First-principles data

We ran r²SCAN+rVV10 on TiN(100) covered by TaN(10-10) (P-6m2) and found that its work of separation is 3.73 J/m², its shortest distance across is 2.01 Å and its contact potential is 2.61 eV.
We ran r²SCAN+rVV10 on Fm-3m Fe3Si(110) on Fm-3m Al(110) and found that its work of separation is 3.14 J/m², its shortest distance across is 2.42 Å and its contact potential is 0.609 eV.
When cubic CdS(111)A covered by Cr$_2$O$_3$(0001) is calculated with r²SCAN+rVV10, the work of separation is 0.900 J/m², the shortest distance across is 2.36 Å and the interface dipole is -0.337 eV.
As measured, Pt on Ta2O5 has a Schottky barrier for electrons of 0.7 eV (film, in Pt/Ta2O5/HfO2-x/Ti memristor stack). When Pt(001) on Ta2O5(111) (B-type pentoxide structure) is calculated with r²SCAN+rVV10 with HSE06 band edges, the electron barrier is 1.73 eV.
We ran r²SCAN+rVV10 with HSE06 band edges on a TiC(100)/ZnSe(110) stack (remark: this method failed a lab check: a barrier's change between two metals on one substrate) and found that its electron barrier is 1.16 eV and its hole barrier is 1.19 eV.
When the CdS(000-1)–Sr interface is calculated with DFT-r2SCAN, the interface energy is -4.73 J/m².
We ran a dielectric-dependent hybrid+SOC on the β-Ga1.5In0.5O3–β-Al0.25In0.25Ga1.5O3 heterointerface on β-Ga1.5In0.5O3(−201) and found that its electron barrier from the first layer into the second is 0.120 eV, its calculated first layer's gap is 4.42 eV and its calculated second layer's gap is 4.64 eV.
When In0.75Al0.1875Ga0.0625P/Zn0.3125Mg0.6875S on AlAs(110) is calculated with HSE06+SOC, the hole barrier from the first layer into the second is 1.69 eV, the calculated first layer's gap is 1.90 eV and the calculated second layer's gap is 3.81 eV.
When TiSi(110) covered by Cr(110) is calculated with r²SCAN+rVV10, the work of separation is 3.54 J/m², the shortest distance across is 2.35 Å and the contact potential is 0.682 eV.
When Al(001) in contact with YOF(0001) (rhombohedral oxyfluoride type) is calculated with r²SCAN+rVV10 (remark: this method failed a lab check: a work of adhesion's change between two substrates), the work of separation is 0.330 J/m², the work of adhesion (at most twice the metal's surface energy) is 0.326 J/m² and the contact angle is 137 degrees.
We ran r²SCAN+rVV10 on SrTiO$_3$(100) covered by CaHCl(001) and found that its work of separation is 0.630 J/m², its shortest distance across is 2.66 Å and its interface dipole is -0.713 eV.
When SrV$_2$O$_6$(001) covered by cubic ZrO$_2$(111), coincidence cell 3 is calculated with r²SCAN+rVV10, the work of separation is 1.30 J/m², the shortest distance across is 2.13 Å and the interface dipole is 0.201 eV.
We ran r²SCAN+rVV10 on Pt(111) covered by Li(100), coincidence cell 3 and found that its work of separation is 3.54 J/m², its shortest distance across is 2.50 Å and its contact potential is -2.78 eV.
We ran r²SCAN with HSE06 band edges on Ga$_3$Zr deposited on a-SiO$_2$ (remark: a learned potential made the glass; doubtful) and found that its hole barrier is 5.06 eV.
When GaAl$_2$N$_3$ (No. 8) is calculated with an estimate of the branch point (r²SCAN+rVV10), the height of the branch point above the valence-band top is 2.47 eV.
When F-43m GaAs(111)B on R-3m RbSmO2(10-14) is calculated with r²SCAN+rVV10 with HSE06 band edges (remark: 4f levels left out), the valence offset (film less substrate) is 2.17 eV and the conduction offset (film less substrate) is -1.41 eV.
We ran DFT-r2SCAN on the InGaAs$_2$(001)–TiGe$_2$ interface and found that its interface energy is 0.994 J/m².
We ran r²SCAN+rVV10 on I-42m Cu2ZnSiTe4(110) on Pnma CaZrO3(001) and found that its work of separation is 0.705 J/m², its shortest distance across is 1.93 Å and its interface dipole is 0.989 eV.
When Fm-3m ScN(100) on I4/mmm Ba2HfS4(001) is calculated with r²SCAN+rVV10, the work of separation is 0.558 J/m², the shortest distance across is 2.86 Å and the interface dipole is 0.412 eV.
We ran r²SCAN+rVV10 on TlBr(110) covered by ThRh$_3$(110) and found that its shortest distance across is 2.51 Å and its interface dipole is 0.0605 eV.
We ran r²SCAN+rVV10 with HSE06 band edges on a MoSi$_2$(110)/MoSe$_2$(0001) stack (remark: this method failed a lab check: a barrier's change between two metals on one substrate) and found that its electron barrier is 0.411 eV and its hole barrier is 0.990 eV.
When Ba$_2$ZnN$_2$(110) covered by Sr$_3$P$_2$O$_8$(01-15) is calculated with r²SCAN+rVV10, the work of separation is 0.849 J/m², the shortest distance across is 2.56 Å and the interface dipole is 1.10 eV.
When CuAu(101) in contact with CaF$_2$(111) (fluorite type) is calculated with r²SCAN+rVV10, the spacing is 2.48 Å.
When P63/m Si3N4(10-10) on R-3m Bi2GeTe4(0001) is calculated with r²SCAN+rVV10, the work of separation is 0.710 J/m², the shortest distance across is 2.19 Å and the interface dipole is 0.697 eV.